DFT results

Pt2Cu5Zn (space group Pbam, orthorhombic) by r2SCAN meta-GGA → density of states within about 0.4 eV of the Fermi energy 0.233 states/eV per atom
InB4Sb5 (space group Cm, monoclinic) by HSE06 hybrid DFT → density of states within about 0.4 eV of the Fermi energy 0.052 states/eV per atom
NaTi7Al4N4 (space group Aem2, orthorhombic), distant pair by HISS → density of states within about 0.4 eV of the Fermi energy 0.267 states/eV per atom
Y2PtSi3 (space group P6/mmm, hexagonal), titanium replacing yttrium (next to 12 Si), substituted fraction x = 1/8 by optB88-vdW → density of states within about 0.4 eV of the Fermi energy 0.350 states/eV per atom